With LDA, we obtain for Ti2Ta2GeSi in No. 99 a density of states within about 0.2 eV of the Fermi level of 0.582 states/eV per atom.
Calculations on InTi2Hf3 in No. 65 (at 6 GPa) with HSE yield a density of states within about 0.2 eV of the Fermi level of 0.732 states/eV per atom.
Calculations on FeReB2 in No. 38 with MS-B86bl yield a density of states within about 0.2 eV of the Fermi level of 0.513 states/eV per atom, a mean Fermi velocity of 3.718 10⁵ m/s, a spin polarisation near the Fermi level of -24.99 % and a largest spin moment on one atom of 1.766 μB.
Calculations on HfScO2 in No. 194 (on the lattice of ScHfN2) with r2SCAN+rVV10 yield a density of states within about 0.2 eV of the Fermi level of 0.422 states/eV per atom.
Calculations on ZnAgAu2 in No. 123 (at 12 GPa) with r2SCAN+SOC yield a density of states within about 0.2 eV of the Fermi level of 0.255 states/eV per atom and a mean Fermi velocity of 10.75 10⁵ m/s.
With LAK, we obtain for AuCuY2 in No. 225 (on the lattice of Y2CuGa) a density of states within about 0.2 eV of the Fermi level of 0.532 states/eV per atom and a mean Fermi velocity of 5.128 10⁵ m/s.
With GGA-PBEsol, we obtain for AuCuBa2O4 in No. 123 a density of states within about 0.2 eV of the Fermi level of 0.636 states/eV per atom, a spin polarisation near the Fermi level of -27.73 % and a largest spin moment on one atom of 0.149 μB.
With r²SCAN, we obtain for Ca4Pt in Pm-3m a density of states within about 0.2 eV of the Fermi level of 0.634 states/eV per atom.